Simulation summary

Formula	Space group	Case	Method	Remark	Result
tetragonal ScTiPd₂	P4/mmm	-	DFT-PBEsol	-	N(E) within ~0.4 eV of EF 1.153 states/eV per atom
Pt4AgCu5	P4/mmm	(101) surface, 10.8 Å film	DFT-r2SCAN	-	surface energy γ 1.82 J/m²
orthorhombic Pb₄SnSe₅	Immm	-	DFT-r2SCAN	doubtful	harmonic average of the effective mass of holes over crystal directions 0.106 m_e
AgTl3Te2	P21/c	Cd substituting for Tl (12-fold site), 1 in 12	DFT (LDA)	-	calculated largest energy gap near the Fermi level 0.401 eV; calculated energy separation between the highest filled and lowest empty states 0.000 eV